When the Cu$_\text{Al}$ defect in ordered Ga$_{0.75}$Al$_{0.25}$P (P$\bar{4}$3m, no. 215) (ordered alloy) is calculated with r2SCAN with HSE06 band edges (remark: this method missed its lab check), the lowest stable charge is -2 e. We ran DFT-HSE06 on Rh on Al's site in rhombohedral LaAlO3 (R-3c) and found that its lowest stable charge is -2 e.